First-principles data

Compound; Space group; Method; Result
Ca2PdP3; Fmmm, No. 69; r2SCAN meta-GGA; "color coordinate L* 68; a* 0.00; colour coordinate b* -5; C* value in CIELAB color space 5"
YFe11Si; C2/m; r2SCAN meta-GGA; "first-neighbor distance r(Fe–Fe) 2.38 angstrom; minimum iron–silicon bond distance d_min 2.39 angstrom; minimum yttrium–iron bond distance d_min 3.03 angstrom"
CsCaAsI6; P312, No. 149; r²SCAN+rVV10; average volume per atom 48 Å3/atom
Mg2MnAsO6; P1, No. 1; r²SCAN+U; bulk modulus 178 GPa
La2SiO4(CN2); P2_1/c, No. 14; HSE06 hybrid DFT; "calculated smallest direct gap 5.63 eV; bandgap calculated with spin–orbit coupling (SOC) 5.49 eV"
Ca3Pd4Sn2; C2/m, No. 12; r2SCAN meta-GGA; "average Bader volume per Ca atom 14.7 Å3; average Bader volume per Pd atom 26.0 Å3; average Bader volume per Sn atom 28.0 Å3"
C10H10BrO5P; P-1, No. 2; r²SCAN+rVV10 shifted to the HSE06 gap; "long-wavelength refractive index 1.85; electronic part of the relative permittivity (εel) 3.42; index of refraction n for 589 nm light 1.94; optical birefringence (λ → ∞) 0.612; birefringence (λ = 589 nm) 0.790; direct absorption onset at α = 1 μm⁻¹ 3.38 eV"
Sc4Pd2Cu3; C2/m, No. 12; r2SCAN meta-GGA; "interband ε2 at 3 eV 9.9; interband ε2 at 5 eV 9.4"